(100) SiC surface (space group Ama2), 8.6 Å slab by PBEsol -> ionization potential (IP) 5.04 eV; vs experiment: SiC (phase not stated): ionisation energy = 6.46 eV (p-type; sum of electron affinity and band gap)
MoNbSe4 (space group Pmma), free-standing 2D crystal, 1 monolayer by PBE+D3(BJ) -> E_vac − E_F 5.45 eV
(110) CsCl-type CsH surface (space group Pm-3m), 16.3 Å slab by PBE -> z_max − z_min of the slab's atomic positions 13.57 Å, minimum interatomic distance 3.189 Å
Al2B3P5 (space group Cm) by PBEsol -> theoretical band gap 0.43 eV
(110) MoHfN2O2 surface (space group C2/m), 7.5 Å slab by HSE06@PBE (remark: doubtful: the cells may differ in a second way, such as a distortion that only some of them made, so their differences needn't come from the stated change) -> theoretical band gap 3.21 eV
Cd2SSe (space group R-3m), neutral Se-on-S antisite, 28-site supercell, all Δμ = 0 relative to the elemental phases by MACE-MPA-0 (machine-learned potential) -> energy of formation 0.02 eV
GeC3O8 (space group C2), Al-on-C substitution (site 2 of 2), sublattice concentration 1/6 by PBEsol -> substitutional energy -4.60 eV
In5PAs3Sb (space group Cm), neutral Sb-on-As antisite (site 1 of 3), periodic cell with 30 atoms by mBJ -> theoretical largest energy gap near the Fermi level 0.502 eV, theoretical energy of the lowest unoccupied state relative to the highest occupied state 0.502 eV
cochromite (Cr2CoO4) by PBEsol (remark: doubtful: the moment doesn't fit the electron count, so bands are partly filled on this k-mesh) -> theoretical energy of the lowest unoccupied state relative to the highest occupied state 0.000 eV
TiZrHf2O8 (space group I-4), neutral H interstitial, periodic cell with 24 atoms by PBE (remark: doubtful) -> theoretical largest energy gap near the Fermi level 3.402 eV
Nb2AsP (space group Imm2) by PBE -> electronic density of states near the Fermi level (within about 0.2 eV) 0.185 states/eV per atom
zircon-type ScAsO4 (space group I41/amd) by r²SCAN -> formation energy from the elements -2.48 eV per atom